Vac_Ti-mediated Sn_Ti diffusion in Ti2CN in I41/amd (an ordered alloy) was studied in r2SCAN (remark: not checked against measurements; activation energies built on it missed their lab check), where its migration barrier (in all three dimensions) equals 4.36 eV and its top of the highest hop in which the guest moves (above the lowest guest-vacancy pair) equals 2.42 eV. Within PBEsol on r2SCAN geometries, Vac_N-mediated Cd_N diffusion in TiTaN2 in I41/amd (an ordered alloy) (remark: not checked against measurements; activation energies built on it missed their lab check) is found to have a migration barrier (along [010]) of 2.69 eV, a upper bound on the migration barrier (in all three dimensions) of 2.75 eV and a top of the highest hop in which the guest moves (above the lowest guest-vacancy pair) of 1.71 eV. Within r2SCAN, diffusion of the interstitial O along the Σ11 (113)[1-10] symmetric tilt grain boundary in L12 Al3Sc (remark: not checked against measurements) is found to have a migration barrier (along [1-10]) of 1.08 eV, a migration barrier (along [33-2]) of 1.53 eV, a migration barrier in the easiest direction minus the bulk's of 0.49 eV and a migration barrier in the easiest direction minus the bulk's, plus the segregation energy of -0.65 eV. diffusion of the pair of substitutional Mn and a vacancy on Ni sites along the (110) twin boundary in MnP-type NiSi was studied in RPBE (remark: not checked against measurements), where its migration barrier (along [001]) equals 1.79 eV, its migration barrier (along [1-10]) equals 1.79 eV, its migration barrier in the easiest direction minus the bulk's equals -0.44 eV and its migration barrier in the easiest direction minus the bulk's, plus the segregation energy equals -0.91 eV.